Computed values

PBE run on ordered Si₀.₅Ge₀.₅ (Cm) (remark: doubtful: the gap is so narrow that the bands may be crossed or inverted) finished: calculated lowest direct bandgap = 0.192 eV
PBE0@PBE run on Mg₆CdZnO₈ (C2/m), +2.25% uniaxial strain along [100] finished: calculated lowest direct bandgap = 4.719 eV
r2SCAN run on CuIn₅S₄Se₄ (Cmm2), -4.5% uniaxial strain along [010], other dimensions held finished: calculated lowest direct bandgap = 0.624 eV
r2SCAN run on Cs3LuF3Br3 (R3m), at 1 GPa finished: calculated lowest direct bandgap = 4.952 eV